Relaxed structures from a DFT study of O on C's site near the interface of SiO2 on the polar faces of 4H-SiC

They can include metastable forms and reference structures, such as a clean host or a free molecule. Learned potentials proposed many of the starting structures, and made any amorphous part.

A periodic cell (C181H16O127Si240, charge +2), relaxed in HSE06:
564
Lattice="10.6704 11.089 0 -11.524 11.089 0 -0.8096 0.6209 25.9901" pbc="T T T"
C 4.066 4.625 0.436
C 3.63 15.722 0.511
C -7.93 7.627 0.631
C 3.168 7.624 0.588
C 0.947 5.292 0.677
Si 2.744 5.854 0.683
C -4.944 6.865 0.712
C 6.157 6.864 0.686
C -2.826 9.031 0.71
C 8.272 9.035 0.703
C -3.565 12.141 0.737
C 7.533 12.136 0.743
C -6.594 12.733 0.653
C 4.506 12.719 0.658
C 0.541 16.388 0.728
C 1.881 2.381 0.761
C -1.085 3.058 0.8
C -1.912 6.067 0.812
C 0.176 8.291 0.802
C -5.795 9.823 0.786
C 5.298 9.808 0.79
C 2.318 10.55 0.763
C -8.781 10.565 0.766
C -0.676 11.202 0.775
C 10.423 11.208 0.774
C 1.457 13.466 0.77
C -1.516 14.142 0.798
C -4.505 14.985 0.788
C 6.602 14.98 0.787
C -2.34 17.157 0.807
C -0.246 19.381 0.809
Si -7.909 13.976 1.218
Si 3.197 13.988 1.241
Si 2.323 16.942 1.175
Si -6.225 8.089 1.337
Si 4.889 8.076 1.322
Si 1.877 8.819 1.333
Si -4.067 10.33 1.275
Si 7.033 10.326 1.277
Si -5.786 16.235 1.279
Si 5.303 16.22 1.3
Si -3.661 18.415 1.346
Si 1.468 19.907 1.348
Si 0.605 3.569 1.383
Si -2.368 4.32 1.397
Si -0.232 6.593 1.425
Si -3.25 7.324 1.353
Si -1.126 9.506 1.383
Si -7.067 11.045 1.367
Si 4.032 11.045 1.369
Si -10.069 11.744 1.388
Si 1.028 11.75 1.387
Si -4.93 13.266 1.361
Si 6.165 13.266 1.361
Si 0.177 14.669 1.393
Si -2.789 15.412 1.395
Si -0.652 17.674 1.44
Si -1.541 20.591 1.38
Si -1.895 12.457 1.505
Si 9.204 12.454 1.506
C 2.321 16.933 3.126
C -3.21 7.315 3.234
C 4.841 8.047 3.21
C -6.219 8.078 3.219
C 1.923 8.765 3.225
C -4.064 10.316 3.193
C 7.025 10.31 3.194
C 4.032 11.031 3.245
C -7.066 11.053 3.243
C -4.937 13.247 3.242
C 6.165 13.242 3.243
C -7.913 14.039 3.154
C 3.191 13.986 3.166
C -5.849 16.209 3.185
C 5.299 16.203 3.199
C -3.658 18.409 3.229
C 1.477 19.899 3.234
C 0.641 3.644 3.262
C -2.358 4.361 3.267
C -0.175 6.553 3.281
C -1.094 9.517 3.262
C 1.045 11.745 3.264
C -10.057 11.765 3.265
C -1.925 12.476 3.337
C 9.178 12.486 3.337
C 0.187 14.695 3.268
C -2.805 15.449 3.265
C -0.653 17.661 3.291
C -1.528 20.613 3.26
O 2.747 5.85 3.402
Si -4.504 8.574 3.839
Si 6.593 8.571 3.841
Si 4.878 14.48 3.85
Si 1.911 15.217 3.826
Si 4.017 17.434 3.827
Si 0.212 1.894 3.931
Si 2.326 4.072 3.9
Si -0.662 4.843 3.907
Si -3.665 5.596 3.861
Si 4.499 6.36 3.9
Si 1.458 7.113 3.931
Si -1.513 7.807 3.893
Si -7.493 9.312 3.87
Si 3.607 9.317 3.879
Si 0.613 10.024 3.888
Si -2.375 10.752 3.905
Si 8.726 10.751 3.905
Si -5.353 11.519 3.869
Si 5.741 11.522 3.87
Si -8.347 12.27 3.866
Si 2.757 12.271 3.864
Si -0.218 12.982 3.927
Si -3.228 13.722 3.897
Si 7.867 13.725 3.898
Si -6.213 14.474 3.856
Si -1.083 15.934 3.896
Si -4.09 16.691 3.859
Si 1.069 18.162 3.854
Si -1.942 18.894 3.891
Si 0.19 21.114 3.886
C -3.658 5.597 5.746
C 4.45 6.345 5.749
C -4.507 8.567 5.733
C 6.583 8.566 5.733
C -6.214 14.473 5.746
C 4.883 14.472 5.744
C 1.914 15.216 5.733
C -4.09 16.686 5.742
C 4.024 17.435 5.726
C 1.064 18.165 5.745
C 0.2 1.903 5.796
C 2.343 4.129 5.755
C -0.655 4.851 5.775
C 1.494 7.074 5.772
C -1.509 7.804 5.768
C -7.492 9.308 5.758
C 3.605 9.304 5.763
C 0.624 10.026 5.774
C -2.373 10.753 5.78
C 8.721 10.756 5.779
C -5.355 11.507 5.754
C 5.74 11.507 5.755
C -8.341 12.269 5.759
C 2.756 12.263 5.76
C -0.227 12.985 5.795
C -3.229 13.721 5.771
C 7.868 13.723 5.772
C -1.085 15.939 5.769
C -1.944 18.898 5.768
C 0.192 21.122 5.774
Si 0.626 3.626 6.403
Si -2.379 4.361 6.381
Si 2.762 5.845 6.419
Si -0.23 6.576 6.394
Si -3.237 7.327 6.365
Si -6.214 8.068 6.373
Si 4.887 8.082 6.393
Si 1.91 8.813 6.413
Si -1.088 9.532 6.405
Si -4.082 10.277 6.401
Si 7.013 10.283 6.401
Si -7.059 11.025 6.396
Si 4.037 11.035 6.399
Si -10.044 11.757 6.411
Si 1.055 11.762 6.409
Si -1.945 12.483 6.39
Si 9.146 12.485 6.391
Si -4.935 13.223 6.385
Si 6.154 13.23 6.383
Si -7.903 13.973 6.409
Si 3.184 13.986 6.391
Si 0.213 14.719 6.383
Si -2.795 15.449 6.376
Si -5.786 16.193 6.381
Si 5.297 16.203 6.364
Si 2.334 16.935 6.385
Si -0.644 17.668 6.373
Si -3.66 18.419 6.367
Si 1.48 19.888 6.393
Si -1.515 20.621 6.403
C -2.367 4.359 8.25
C -3.235 7.335 8.234
C -2.795 15.449 8.246
C -5.799 16.203 8.248
C 5.298 16.203 8.241
C -0.64 17.673 8.243
C -3.664 18.424 8.235
C 0.644 3.631 8.265
C 2.759 5.843 8.291
C -0.212 6.583 8.253
C -6.211 8.067 8.262
C 4.886 8.067 8.271
C -9.191 8.799 8.277
C 1.907 8.8 8.287
C -1.086 9.536 8.281
C -4.084 10.282 8.285
C 7.013 10.281 8.285
C -7.063 11.024 8.285
C 4.034 11.023 8.287
C -10.045 11.762 8.291
C 1.052 11.76 8.291
C -1.948 12.481 8.256
C 9.15 12.482 8.256
C -4.944 13.217 8.259
C 6.153 13.217 8.258
C -7.91 13.976 8.291
C 3.186 13.976 8.284
C 0.217 14.719 8.255
C 2.331 16.933 8.277
C -1.514 20.626 8.28
Si -1.94 6.117 8.832
Si -4.53 14.946 8.842
Si 6.562 14.949 8.838
Si -2.36 17.206 8.826
Si -1.061 3.105 8.856
Si 1.049 5.347 8.926
Si -4.935 6.833 8.89
Si -7.909 7.567 8.918
Si 3.19 7.571 8.931
Si 0.195 8.305 8.911
Si -2.802 9.048 8.907
Si -5.789 9.784 8.925
Si 5.309 9.79 8.93
Si -8.765 10.523 8.919
Si 2.332 10.529 8.924
Si -11.762 11.267 8.912
Si -0.665 11.269 8.912
Si -3.649 12.007 8.92
Si 7.446 12.009 8.92
Si -6.639 12.739 8.949
Si 4.455 12.745 8.945
Si -9.615 13.489 8.934
Si 1.483 13.493 8.928
Si -1.483 14.196 8.851
Si -7.488 15.696 8.932
Si 3.605 15.7 8.92
Si 0.626 16.437 8.912
Si -5.357 17.923 8.897
Si -0.229 19.391 8.903
Si -3.227 20.137 8.906
C -1.045 3.093 10.709
C -1.935 6.122 10.672
C -1.471 14.183 10.706
C -4.541 14.937 10.685
C 6.556 14.937 10.683
C -2.362 17.211 10.669
C 1.052 5.343 10.823
C -4.931 6.831 10.781
C -7.904 7.569 10.818
C 3.193 7.569 10.824
C 0.194 8.296 10.792
C -2.802 9.046 10.795
C -5.788 9.785 10.823
C 5.309 9.785 10.826
C -8.77 10.525 10.801
C 2.328 10.526 10.804
C -11.766 11.275 10.796
C -0.669 11.275 10.796
C -3.646 12.013 10.823
C 7.451 12.013 10.823
C -9.616 13.5 10.83
C 1.481 13.5 10.827
C -7.486 15.699 10.826
C 3.611 15.699 10.82
C 0.625 16.432 10.816
C -5.358 17.92 10.785
C -0.233 19.385 10.787
C -3.229 20.135 10.794
C -6.644 12.74 10.868
C 4.453 12.74 10.867
Si -2.367 4.355 11.094
Si -2.791 15.444 11.093
Si -5.327 5.094 11.389
Si -0.26 6.562 11.402
Si -3.217 7.3 11.39
Si -9.201 8.799 11.419
Si 1.896 8.802 11.424
Si -1.085 9.545 11.398
Si -4.078 10.281 11.441
Si 7.02 10.281 11.442
Si -10.053 11.764 11.41
Si 1.044 11.767 11.41
Si -5.751 16.182 11.393
Si -0.684 17.651 11.397
Si -3.641 18.389 11.39
Si -1.51 20.632 11.396
Si -1.511 1.426 11.457
Si 0.602 3.621 11.462
Si 2.764 5.844 11.46
Si -6.197 8.061 11.465
Si 4.902 8.062 11.47
Si -7.076 10.998 11.483
Si 4.022 11 11.484
Si -1.937 12.516 11.456
Si -4.918 13.254 11.454
Si 6.178 13.255 11.453
Si -7.923 13.99 11.506
Si 3.173 13.992 11.502
Si 0.176 14.712 11.458
Si 2.337 16.933 11.454
C -2.358 4.337 12.814
C -2.785 15.427 12.813
C -5.28 5.081 13.264
C -0.286 6.531 13.296
C -3.197 7.268 13.28
C -9.22 8.795 13.289
C 1.877 8.796 13.292
C -1.082 9.558 13.262
C -4.078 10.28 13.325
C 7.019 10.28 13.326
C -10.049 11.766 13.262
C 1.048 11.768 13.262
C -5.706 16.17 13.267
C -0.713 17.62 13.293
C -3.623 18.357 13.279
C -1.508 20.646 13.26
C -1.515 1.452 13.427
C 0.562 3.625 13.407
C 2.784 5.859 13.356
C -6.178 8.055 13.402
C 4.919 8.055 13.404
C -7.078 10.979 13.4
C 4.019 10.98 13.402
C -1.942 12.542 13.426
C -4.903 13.267 13.38
C 6.193 13.267 13.379
C 0.136 14.715 13.405
C 2.357 16.948 13.354
C -7.942 14.01 13.46
C 3.155 14.012 13.458
Si -0.905 4.792 13.845
Si -3.46 5.436 13.79
Si -1.503 7.814 13.845
Si -1.33 15.882 13.842
Si -3.885 16.525 13.791
Si -1.928 18.903 13.843
Si -2.743 2.881 13.873
Si -6.543 6.297 13.919
Si 4.555 6.298 13.922
Si 1.42 7.072 13.895
Si -10.48 10.045 13.881
Si 0.617 10.047 13.883
Si -2.369 10.775 13.928
Si 8.729 10.774 13.928
Si -3.168 13.97 13.873
Si 0.994 18.16 13.892
Si 0.223 1.872 13.992
Si 2.245 4.196 14.039
Si -4.434 8.526 13.959
Si 6.665 8.526 13.96
Si -7.543 9.213 14.032
Si 3.554 9.215 14.035
Si -5.356 11.518 13.965
Si 5.742 11.519 13.966
Si -8.364 12.235 13.961
Si 2.733 12.238 13.96
Si -0.203 12.963 13.991
Si -6.176 14.503 13.96
Si 4.921 14.505 13.959
Si 1.818 15.287 14.04
C -2.379 4.406 15.13
C -2.804 15.496 15.129
H 1.26 7.142 15.342
H 0.834 18.23 15.339
O -6.304 6.16 15.545
O 4.791 6.16 15.548
O -1.558 7.944 15.473
O -10.429 10.213 15.523
O 0.669 10.216 15.525
O -1.984 19.032 15.471
O 0.425 1.655 15.649
O 1.986 4.487 15.65
O -4.103 8.561 15.586
O 6.994 8.56 15.587
O -7.774 8.934 15.646
O 3.323 8.934 15.648
O -2.362 10.512 15.556
O 8.736 10.511 15.556
O -5.463 11.533 15.578
O 5.632 11.533 15.58
O -8.574 12.116 15.588
O 2.524 12.118 15.588
O 0 12.748 15.648
O -6.016 14.718 15.588
O 5.086 14.719 15.586
O 1.561 15.575 15.653
Si -2.609 9.003 16.124
Si -3.035 20.09 16.123
H -2.396 4.447 16.215
Si -9.998 11.63 16.215
Si 1.101 11.635 16.215
H -2.82 15.536 16.214
Si -6.345 16.001 16.517
Si 4.755 16.002 16.516
H -0.704 1.76 17.089
Si 2.393 5.136 17.086
O 2.434 6.749 17.087
Si -8.023 8.242 17.108
Si 3.07 8.244 17.11
Si -5.303 11.834 17.143
Si 5.787 11.837 17.144
H -1.125 12.857 17.09
Si 1.969 16.222 17.091
O 2.012 17.836 17.084
O -4.074 12.861 17.32
O 7.018 12.862 17.322
O -7.654 15.659 17.398
O 3.448 15.656 17.397
O -4.833 5.276 17.651
O -2.344 8.945 17.69
O -6.635 12.543 17.746
O 4.455 12.549 17.746
O -5.262 16.361 17.652
O -2.773 20.032 17.69
O -6.566 8.185 17.788
O 4.524 8.187 17.796
O -9.879 11.489 17.814
O 1.222 11.496 17.814
O -1.085 1.544 17.948
O -5.027 10.401 17.855
O 6.06 10.404 17.859
O -1.507 12.635 17.947
O -9.02 9.094 18.056
O 2.073 9.097 18.058
O 1.493 4.581 18.311
O 1.077 15.675 18.324
Si -2.919 13.245 18.38
Si 8.174 13.245 18.38
O -2.386 3.777 18.505
O -2.815 14.866 18.507
Si -5.522 9.067 18.631
Si 5.572 9.068 18.635
O -2.15 6.479 18.707
O -2.583 17.565 18.707
Si -2.709 7.985 18.931
Si -9.625 10.314 18.929
Si 1.477 10.323 18.928
Si -3.14 19.072 18.931
O -4.318 8.072 19.043
O -4.75 19.159 19.038
Si -6.977 13.301 19.138
Si 4.121 13.308 19.141
Si -5.228 5.039 19.245
Si -5.656 16.124 19.246
O -8.542 13.682 19.26
O 2.56 13.692 19.277
O -6.058 14.574 19.416
O 5.048 14.575 19.414
Si -2.411 5.071 19.477
Si -2.838 16.159 19.481
Si 1.877 3.696 19.623
Si 1.454 14.798 19.646
H -6.275 5.938 19.718
O 0.07 10.025 19.654
H -6.702 17.025 19.72
O -0.363 21.105 19.65
O -3.351 12.547 19.776
O 7.741 12.553 19.779
O -6.236 9.557 19.979
O 4.865 9.556 19.99
O -3.883 5.228 20.128
O -4.313 16.312 20.13
O 0.525 3 20.179
O -8.593 10.653 20.154
O 2.51 10.656 20.153
O 0.099 14.096 20.187
O -2.042 8.587 20.262
O -6.577 12.253 20.292
O 4.531 12.255 20.289
O -2.481 19.677 20.261
O -1.319 4.847 20.644
O -1.749 15.937 20.647
Si -7.046 10.76 20.658
Si 4.058 10.766 20.659
O 2.434 4.649 20.847
Si -1.007 9.693 20.804
Si -1.437 20.774 20.806
O 2.005 15.742 20.874
Si -0.52 3.589 21.275
O -1.852 10.972 21.315
O 9.241 10.972 21.308
Si 8.245 12.249 21.272
Si -2.849 12.252 21.273
Si -0.945 14.685 21.285
O -1.553 2.453 21.739
O -1.982 13.544 21.738
O 1.064 6.695 21.754
O 0.633 17.786 21.765
Si 1.652 5.232 22.136
O -0.23 9.019 22.068
O -0.667 20.105 22.069
O -6.58 10.666 22.212
O 4.515 10.677 22.217
O -4.172 12.018 22.205
O 6.925 12.025 22.211
Si 1.225 16.329 22.17
O 0.413 4.218 22.473
O -0.02 15.307 22.486
Si 0.194 7.633 22.736
Si -0.228 18.727 22.756
Si -5.469 11.505 23.049
Si 5.621 11.528 23.053
O -1.123 6.794 23.208
O -1.547 17.886 23.222
O 2.557 5.479 23.473
O 2.102 16.574 23.513
O 4.79 12.648 23.845
O -6.298 12.617 23.854
O 1.161 7.9 24.04
O 0.721 19.017 24.046
O -2.31 4.467 24.122
O -2.699 15.555 24.125
O -7.342 14.77 24.209
O 3.715 14.795 24.249
O -1.334 2.053 24.342
O -6.026 6 24.327
O -7.159 8.199 24.286
O -4.41 8.232 24.31
O 3.949 8.194 24.258
O -8.713 10.128 24.35
O 2.379 10.148 24.313
O -4.925 10.636 24.288
O 6.156 10.654 24.298
O -11.096 11.267 24.347
O -1.776 13.121 24.339
O -6.413 17.099 24.278
O -4.828 19.348 24.286
O -2.378 10.367 24.362
O -0.005 11.253 24.351
O -8.9 12.69 24.388
O 2.193 12.695 24.391
O -2.812 21.488 24.352
Si -1.536 5.873 24.454
Si -7.782 16.245 24.515
Si -1.929 16.968 24.482
Si 3.25 16.265 24.61
Si 2.457 8.602 24.698
Si -5.783 7.519 24.832
Si 5.342 7.529 24.803
Si -8.658 8.57 24.769
Si -3.78 9.666 24.842
Si 7.32 9.693 24.837
Si -7.431 13.276 24.752
Si 3.658 13.299 24.759
Si -9.598 11.331 24.912
Si 1.492 11.346 24.909
Si -1.473 11.631 24.901
Si 9.635 11.645 24.898
Si -2.313 3.125 25.063
Si -2.733 14.216 25.061
O -0.121 5.603 25.268
O -0.528 16.752 25.31
O -2.507 6.787 25.376
O -4.09 13.246 25.356
O 7.019 13.231 25.36
O -2.97 17.852 25.368
H 0.983 2.998 25.657
H -0.665 8.878 25.698
H 4.468 10.445 25.687
H -6.634 10.454 25.684
H 0.564 14.1 25.666
H -5.277 15.587 25.684
H 5.82 15.588 25.683
H -1.072 19.955 25.704
